Computed values

DD-PBE0 predicts that Cs₂Pt₃S₄ [Fmmm, No. 69] has a calculated largest E_g near the Fermi energy of 2.900 eV and a calculated HOMO-LUMO gap of 2.900 eV.
r²SCAN+rVV10 predicts that O substituting for C in V4Au2CN [P-3m1] (1 in 4) has a substitution energy of -2.01 eV.
MACE-MPA-0+D3(BJ) (machine-learned potential) predicts that CuAgTlAlS₄ [I-4, No. 82] has an E_f of -0.54 eV atom⁻¹.
r²SCAN gives the (100) surface of GaAl4Sb5 [I-4m2] (8.7 Å film) an ionisation energy of 5.04 eV.